Computed values

Q: What does Stillinger-Weber (force field) give for trigonal HgZnS2 [P3m1] (biaxial ε_∥ = -3.6%, (0001) plane)?
A: The lowest optical phonon frequency at Γ (imaginary shown as negative) is 68.03 cm^-1.

Task: estimate the DFT (LDA) result for tetragonal AgCu [P4/mmm].
Answer: lowest optical phonon frequency at Γ (imaginary shown as negative) 155.9 cm^-1